We ran r2SCAN+rVV10 shifted to the HSE06 gap on Cs3InSe3 [C2/m, no. 12] and found that its refractive index at long wavelengths is 2.02, its electronic permittivity is 4.10, its refractive index at 589 nm is 2.13, its birefringence at long wavelengths is 0.091, its birefringence at 589 nm is 0.116 and its Abbe number is 12.

When LiTiO2 [Fddd, no. 70] is calculated with r2SCAN+U shifted to the HSE06 gap, the refractive index at long wavelengths is 2.33, the electronic permittivity is 5.43, the refractive index at 589 nm is 2.37, the birefringence at long wavelengths is 0.195, the birefringence at 589 nm is 0.175 and the onset of direct absorption at 1 per μm is 1.82 eV.

We ran r2SCAN+rVV10 shifted to the HSE06 gap on RbTiCl5 [Imm2, no. 44] and found that its refractive index at long wavelengths is 1.71, its electronic permittivity is 2.93, its refractive index at 589 nm is 1.77, its birefringence at long wavelengths is 0.067, its birefringence at 589 nm is 0.087 and its Abbe number is 16.

We ran r2SCAN shifted to the HSE06 gap on Ag2MnCr2Se6 [C2/m, no. 12] and found that its refractive index at long wavelengths is 4.03, its electronic permittivity is 16.2, its refractive index at 589 nm is 3.70, its birefringence at long wavelengths is 0.753, its birefringence at 589 nm is 0.279 and its onset of direct absorption at 1 per μm is 0.57 eV.

When BaSeS [Cmcm, no. 63] is calculated with r2SCAN+rVV10 shifted to the HSE06 gap, the refractive index at long wavelengths is 2.33, the electronic permittivity is 5.43, the refractive index at 589 nm is 2.58, the birefringence at long wavelengths is 0.471, the birefringence at 589 nm is 0.648 and the onset of direct absorption at 1 per μm is 2.02 eV.

We ran r2SCAN+rVV10 shifted to the HSE06 gap on Ta3SBr6Cl [P3m1, no. 156] and found that its refractive index at long wavelengths is 2.58, its electronic permittivity is 6.64, its refractive index at 589 nm is 2.46, its birefringence at long wavelengths is 0.338, its birefringence at 589 nm is 0.422 and its onset of direct absorption at 1 per μm is 1.59 eV.

When CaScS2F [P4/nmm, no. 129] is calculated with r2SCAN shifted to the HSE06 gap, the refractive index at long wavelengths is 2.35, the electronic permittivity is 5.51, the refractive index at 589 nm is 2.50, the birefringence at long wavelengths is 0.155, the birefringence at 589 nm is 0.216 and the onset of direct absorption at 1 per μm is 2.80 eV.

When RaSrTe2 [R-3m, no. 166] is calculated with r2SCAN+rVV10 shifted to the HSE06 gap, the refractive index at long wavelengths is 2.31, the electronic permittivity is 5.34, the refractive index at 589 nm is 2.49, the birefringence at long wavelengths is 0.012, the birefringence at 589 nm is 0.023 and the onset of direct absorption at 1 per μm is 2.95 eV.

When BaMnF5 [C2/c, no. 15] is calculated with r2SCAN+U shifted to the HSE06 gap, the refractive index at long wavelengths is 1.57, the electronic permittivity is 2.46, the refractive index at 589 nm is 1.58, the birefringence at long wavelengths is 0.076, the birefringence at 589 nm is 0.079 and the Abbe number is 60.

We ran r2SCAN+rVV10 shifted to the HSE06 gap on C8H16Br2CuN8O2 [P21/c, no. 14] and found that its refractive index at long wavelengths is 1.69, its electronic permittivity is 2.87, its refractive index at 589 nm is 1.73, its birefringence at long wavelengths is 0.084, its birefringence at 589 nm is 0.104 and its Abbe number is 25.

When NaHP2O6 [C2/c, no. 15] is calculated with r2SCAN shifted to the HSE06 gap, the refractive index at long wavelengths is 1.48, the electronic permittivity is 2.20, the refractive index at 589 nm is 1.49, the birefringence at long wavelengths is 0.057, the birefringence at 589 nm is 0.059 and the Abbe number is 81.

When ZnNiSnO4 [Imma, no. 74] is calculated with r2SCAN+U shifted to the HSE06 gap, the refractive index at long wavelengths is 1.96, the electronic permittivity is 3.84, the refractive index at 589 nm is 2.00, the birefringence at long wavelengths is 0.038, the birefringence at 589 nm is 0.038 and the onset of direct absorption at 1 per μm is 3.86 eV.